According to DFT-r2SCAN, ZnRhF₇ in Imma has a magnetic moment per atom of 0.00 μ_B/atom.